Calculated properties

Formula  Space group  Case  Method  Remark  Result  experimental value
K4AuCuAsP  Cm, monoclinic  -  DFT (PBEsol)  -  electron band mass 0.34 m_e  -
PtSiS (100) surface  Pca21, orthorhombic  8.6 Å film  hybrid DFT (HSE06)  -  electron affinity (EA) 4.6 eV  -
CaAg2Se2  P-3m1, trigonal  Cd_Ag center, 1 in 12  DFT (PBEsol)  -  substitution energy E_sub 0.5 eV  -
2H-NbSe2  -  As_Se center, 1 in 16  PET-OMat-S (machine-learned potential)  doubtful: it includes the strain energy of another functional's geometry  substitution energy E_sub 1.6 eV  -
Hf3ZrO8  Pm, monoclinic  N_O center (site 2 of 8), 1 in 16  hybrid DFT (HSE06)  doubtful: it includes the strain energy of another functional's geometry  substitution energy E_sub 5.2 eV  -
GdZnAsO  P4/nmm  (100) surface, 5.9 Å film  hybrid DFT (HSE06)  -  ionisation energy 3.8 eV  -
VPtSe3Te  Pm, monoclinic  2D slab, 1 layer  HSE06+D3(BJ)  doubtful  electron affinity (EA) 5.0 eV  -
Ca2ZnNSb  P4/mmm  -  PET-OMAD-S (machine-learned potential)  -  bulk modulus 72 GPa  -
CdZn3Sn2O8  R-3m, rhombohedral  neutral Zn_Sn center, 28-atom cell  DFT (PBEsol)  -  net spin magnetisation per cell 2 μ_B; maximum site-projected spin moment 0.289 μ_B  -
InGaTe2  P3m1, trigonal  2D slab, 1 layer  rev-vdW-DF2  doubtful  electron affinity (EA) 4.2 eV  -
Ga2Se2Te  I41md, tetragonal  Sn_Ga center, 1 in 16  vdW-DF3-opt1  -  computed widest DOS gap near the Fermi level E_F 0.532 eV; computed HOMO-LUMO energy gap ΔE_HL 0.000 eV  -
Te4O9  R-3, rhombohedral  -  r2SCAN+rVV10  -  enthalpy of formation -1.1 eV/atom  -
PbAt2  R-3m, rhombohedral  2D slab, 2 layers  TASK  -  m_h* (harmonic average over directions) 1.420 m_e  -
NbC  Amm2  -  DFT (r2SCAN)  -  average DOS within approximately ±0.4 eV of the Fermi level 0.720 states/eV per atom; G_VRH 94.64 GPa; polycrystalline Young's modulus (Hill) 255.1 GPa; ν_H 0.348; polycrystalline longitudinal sound velocity 7.348 km s⁻¹; shear sound speed (polycrystalline) 3.549 km s⁻¹  NbC (Fm-3m): shear modulus 182 GPa, Young's modulus 580 GPa, Poisson's ratio 0.22 (298 K)
Si2CGe  Pmc21, orthorhombic  Al_Si center (site 1 of 4), 1 in 16  DFT (r2SCAN)  -  unit-cell parameter a 3.386 angstrom; lattice constant b 6.166 angstrom; lattice parameter c 11.52 angstrom; mean dopant-site bond length (CN = 2) 2.033 angstrom; change in average atomic volume 0.033 %  -
MgMoIr2  P4/mmm, tetragonal  -  DFT (PBEsol)  -  average DOS within approximately ±0.4 eV of the Fermi level 0.591 states/eV per atom  -
La3LuO6  Pm, monoclinic  -  RS-DDH  -  computed widest DOS gap near the Fermi level E_F 5.851 eV; computed HOMO-LUMO energy gap ΔE_HL 5.851 eV  -
MgLaCu2Ga2  P-3m1, trigonal  -  BLYP  -  average DOS within approximately ±0.2 eV of the Fermi level 0.606 states/eV per atom  -
CrPdAs (001) surface  Pnma, orthorhombic  15.1 Å film  hybrid DFT (HSE06)  doubtful: the result may have an error that comes from the set-up or the analysis  maximum site-projected spin moment 3.616 μ_B  -
VIrCoAl  F-43m, cubic  -  DFT (PBEsol)  -  Debye temperature from elastic wave velocities 418.2 K  -
Fe4PdNi7  P-1, triclinic  -  DFT (r2SCAN)  -  unit-cell parameter a 4.409 angstrom; lattice constant b 5.037 angstrom; lattice parameter c 6.627 angstrom  -
Ba2Pd6CuP  R-3m, rhombohedral  Ag_Cu center, 1 in 4  HISS  -  average DOS within approximately ±0.4 eV of the Fermi level 0.219 states/eV per atom  -
FeCo4Ni8 (100) surface  C2/m, monoclinic  11.7 Å film  AM05  -  total magnetic moment per atom 1.1 μB/atom  -
Ti3B4  C2/m, monoclinic  -  r2SCAN-L  -  average DOS within approximately ±0.4 eV of the Fermi level 0.392 states/eV per atom  -
LaFe2C2 (010) surface  Fddd, orthorhombic  4.3 Å film  DFT (PBEsol)  -  electron work function 3.1 eV  -
Ge2Si2C  Cm  (010) surface, 5.4 Å film  DFT (LDA)  doubtful: it includes the strain energy of another functional's geometry  specific surface energy 1.5 J m-2  -
WSnS2Te2  Cm, monoclinic  As_Te center (9-fold site), 1 in 12  hybrid DFT (HSE06)  doubtful: it includes the strain energy of another functional's geometry  substitution energy E_sub -0.1 eV  -
TaRhNiCu  I-4m2, tetragonal  Ru_Rh center, 12.5% Ru  DFT (PBEsol)  -  average DOS within approximately ±0.4 eV of the Fermi level 0.488 states/eV per atom  -
Rh2MoO6 (001) surface  P42/mnm, tetragonal  13.5 Å film  DFT (PBEsol)  -  electron work function 4.4 eV  -
MnCu4In  P63mc, hexagonal  -  DFT (r2SCAN)  -  unit-cell parameter a 4.913 angstrom; lattice parameter c 7.883 angstrom  -
LiCuGa2Se4  I-42m, tetragonal  -  DFT (r2SCAN)  -  electron band mass 0.15 m_e  -
InTaO3 (110) surface  C2/m, monoclinic  12.5 Å film  DFT (r2SCAN)  -  electron affinity (EA) 3.7 eV  -